Calculated properties

Pt<sub>Al</sub><sup>0</sup> (next to 4 Pt and 3 Ru) in Al<sub>4</sub>NiPt<sub>4</sub>Ru<sub>3</sub> (space group Cm) (relative to the pure elements, supercell of 36 atoms) was studied in r2SCAN+SOC (remark: doubtful: it includes the strain energy of another functional's geometry), where its defect formation energy equals 1.5 eV.